DFT results

Task: estimate the r²SCAN-D4/SMD//B3LYP-D4 result for acidic Ga–N hydrolysis (cluster: Ga(OH)₂(H₂O)-NH₂, model for: GaN, etchant: aq. H₃O⁺) (extra explicit H2O: 3, etchant: 1 mol/L, reaction type: hydrolysis) (remark: this method missed its lab check; the metal has fewer neighbors than in many solids, so may react far more easily than its film; the metal may hold too few waters; ωB97M-V's barriers on metals are below measured ones).
Answer: Δ‡G at 25 °C (greatest increase from the reactants or any preceding local minimum) 50.2 kJ mol⁻¹ and log10 of the Eyring rate constant per bond (s⁻¹) at 25 °C and 1 M etchant 4.0

Task: estimate the ωB97M-V/C-PCM//B3LYP-D4 result for HCl-induced splitting of Y(OH)₂(H₂O)-OY(OH)₂(H₂O) (Y₂O₃ model cluster) at its Y–O bond under aqueous conditions (via initial addition of the incoming ligand to the metal, 1 M etchant as a preformed complex, 3 added explicit waters) (remark: this method missed its lab check; the metal has fewer neighbors than in many solids, so may react far more easily than its film; the metal may hold too few waters; ωB97M-V's barriers on metals are below measured ones; forms with a further bridge, which can be much lower, were left out).
Answer: Δ‡G at 25 °C (greatest increase from the reactants or any preceding local minimum) 82.0 kJ mol⁻¹ and decadic logarithm of the Eyring–Polanyi rate per bond in s⁻¹ at 25 °C with the pre-formed etchant complex at 1 mol dm⁻³ -1.6

Q: What does LC-ωPBE-D3(BJ)/SMD//B3LYP-D4 give for the aqueous cleavage of the Si-O bond of Si(CH2CH2CF3)(OH)2-OSiH3 (a cluster model of a low-k film or a silane's monolayer) by H3PO4 (3 further explicit waters, etchant at 1 mol/L, an alternative to the lowest path found, associative path) (remark: this method missed its lab check)?
A: The Δ‡G at 25 °C (greatest increase from the reactants or any preceding local minimum) is 80.3 kJ mol⁻¹.

Task: estimate the LC-ωPBE-D3(BJ)/SMD//B3LYP-D4 result for the aqueous cleavage of the Si-O bond of SiF3-OSiH3 (a cluster model of SiO2) by F⁻ (3 further explicit waters, etchant at 1 mol/L, an alternative to the lowest path found, associative path) (remark: this method missed its lab check; rough, as a constrained structure stands in for a saddle).
Answer: Δ‡G at 25 °C (greatest increase from the reactants or any preceding local minimum) 39.1 kJ mol⁻¹

Q: What does ωB97M-V/C-PCM//B3LYP-D4 give for the aqueous cleavage of the Cd-Te bond of Cd(OH)(H2O)2-TeH (a cluster model of CdTe) by H3PO4 (3 further explicit waters, etchant at 1 mol/L, an alternative to the lowest path found, direct path with no adduct) (remark: this method missed its lab check; the metal has fewer neighbors than in many solids, so may react far more easily than its film; the metal may hold too few waters; ωB97M-V's barriers on metals are below measured ones)?
A: The Δ‡G at 25 °C (greatest increase from the reactants or any preceding local minimum) is 54.6 kJ mol⁻¹.

Q: What does PBE0-D3(BJ)/SMD//B3LYP-D4 give for Ge-H bond oxidation by aqueous HO₂⁻ (SiGe cluster model Ge(SiH₃)₂(OH)-H) (microsolvated by 3 additional H2O, etchant at 1 M, multistep oxidative route, not the lowest identified) (remark: this method missed its lab check; rough, as a constrained structure stands in for a saddle; ωB97M-V's barriers for Ge and SiGe are far above those from measured etch rates)?
A: The Δ‡G at 25 °C (greatest increase from the reactants or any preceding local minimum) is 106.7 kJ mol⁻¹.

Task: estimate the ωB97M-V/C-PCM//B3LYP-D4 result for the Si-N bond-breaking reaction in wet etching of silicon nitride by aqueous H₃PO₄ plus H₃O⁺ (cluster model Si(OH)F₂-NHSiH₃) (associative route in 1 M pre-associated etchant with 3 extra explicit solvent waters, an alternative to the lowest-lying route located) (remark: this method missed its lab check; rough, as a constrained structure stands in for a saddle; ωB97M-V's Si-N barriers are far below those from measured etch rates).
Answer: Δ‡G at 25 °C (greatest increase from the reactants or any preceding local minimum) 56.7 kJ mol⁻¹

Task: estimate the ωB97M-V/C-PCM//B3LYP-D4 result for the aqueous cleavage of the Si-Si bond of SiH3-SiH3 (a cluster model of silicon) by HF (6 further explicit waters, etchant at 1 mol/L, an alternative to the lowest path found, associative path) (remark: this method missed its lab check; rough, as a constrained structure stands in for a saddle).
Answer: Δ‡G at 25 °C (greatest increase from the reactants or any preceding local minimum) 119.9 kJ mol⁻¹

Task: estimate the ωB97M-V/C-PCM//B3LYP-D4 result for the aqueous cleavage of the Si-N bond of Si(OSi(OH)3)(OH)2-NHSiH3 (a cluster model of nitride with silica on it) by HF2⁻ with NH4⁺ (3 extra explicit H2O, [preassociated etchant] = 1 M, associative mechanism) (remark: this method missed its lab check; ωB97M-V's Si-N barriers are far below those from measured etch rates).
Answer: Δ‡G at 25 °C (greatest increase from the reactants or any preceding local minimum) 47.9 kJ mol⁻¹ and decadic logarithm of the Eyring–Polanyi rate per bond in s⁻¹ at 25 °C with the pre-formed etchant complex at 1 mol dm⁻³ 4.4

Task: estimate the ωB97M-V/SMD//B3LYP-D4 result for aqueous-phase Si–N bond scission by H₃PO₄ + H₃O⁺ in the SiCN model cluster Si(CH₃)(OH)₂-NHSiH₃ (3 extra explicit H2O, [preassociated etchant] = 1 M, associative mechanism) (remark: this method missed its lab check; ωB97M-V's Si-N barriers are far below those from measured etch rates).
Answer: Δ‡G at 25 °C (greatest increase from the reactants or any preceding local minimum) 42.2 kJ mol⁻¹ and decadic logarithm of the Eyring–Polanyi rate per bond in s⁻¹ at 25 °C with the pre-formed etchant complex at 1 mol dm⁻³ 5.4

Task: estimate the r²SCAN-D4/SMD//B3LYP-D4 result for the aqueous cleavage of the Si-O bond of Si(OH)-O at a corner of the cube Si8O12, whose other corners bear H (a cluster model of SiO2) by F⁻ (3 extra explicit H2O, [etchant] = 1 M, associative pathway) (remark: this method missed its lab check).
Answer: Δ‡G at 25 °C (greatest increase from the reactants or any preceding local minimum) 55.4 kJ mol⁻¹ and log10 of the Eyring rate constant per bond (s⁻¹) at 25 °C and 1 M etchant 3.1

Q: What does ωB97M-V/C-PCM//B3LYP-D4 give for the aqueous cleavage of the In-O bond of In(OH)2(H2O)-OSi(OH)3 (a cluster model of a silicate of In) by HF2⁻ (3 further explicit waters, etchant at 1 mol/L, a path on which the metal first binds the new group) (remark: this method missed its lab check; the metal has fewer neighbors than in many solids, so may react far more easily than its film; the metal may hold too few waters; ωB97M-V's barriers on metals are below measured ones; forms with a further bridge, which can be much lower, were left out)?
A: The Δ‡G at 25 °C (greatest increase from the reactants or any preceding local minimum) is 31.4 kJ mol⁻¹ and the log10 of the Eyring rate constant per bond (s⁻¹) at 25 °C and 1 M etchant is 7.3.

Task: estimate the r²SCAN-D4/SMD//B3LYP-D4 result for the scission of the Si-N bond of Si(OH)₂F-NHSiH₃ (a Si3N4 model cluster) by H₂F₃⁻ in aqueous solution (3 additional explicit H₂O, etchant at 1 mol L⁻¹, alternative pathway (associative) rather than the lowest found) (remark: this method missed its lab check; ωB97M-V's Si-N barriers are far below those from measured etch rates).
Answer: Δ‡G at 25 °C (greatest increase from the reactants or any preceding local minimum) 35.2 kJ mol⁻¹

Q: What does ωB97M-V/SMD//B3LYP-D4 give for the aqueous cleavage of the Si-Sb bond of SiF3-SbH2 (a cluster model of antimony-doped silicon) by F⁻ (3 further explicit waters, etchant at 1 mol/L, an alternative to the lowest path found, associative path) (remark: this method missed its lab check; rough, as a constrained structure stands in for a saddle)?
A: The Δ‡G at 25 °C (greatest increase from the reactants or any preceding local minimum) is 39.3 kJ mol⁻¹.

Q: What does ωB97M-V/C-PCM//B3LYP-D4 give for cleavage of the Si–O bond in Si(CH₃)(OH)₂-OSiH₃, a molecular model of low-k organosilicate glass, by the HF₂⁻ ion in water (no further explicit waters, etchant at 1 mol/L, associative path) (remark: this method missed its lab check; with so few waters the barrier may be far off)?
A: The Δ‡G at 25 °C (greatest increase from the reactants or any preceding local minimum) is 45.7 kJ mol⁻¹ and the log10 of the Eyring rate constant per bond (s⁻¹) at 25 °C and 1 M etchant is 4.8.

Task: estimate the PBE0-D3(BJ)/SMD//B3LYP-D4 result for the aqueous-phase F⁻ attack that cleaves the Si–N bond of the SiN_x model cluster Si(OH)₃-NHSiH₃ (4 extra explicit H2O, [etchant] = 1 M, associative pathway) (remark: this method missed its lab check; ωB97M-V's Si-N barriers are far below those from measured etch rates).
Answer: Δ‡G at 25 °C (greatest increase from the reactants or any preceding local minimum) 54.4 kJ mol⁻¹ and log10 of the Eyring rate constant per bond (s⁻¹) at 25 °C and 1 M etchant 3.3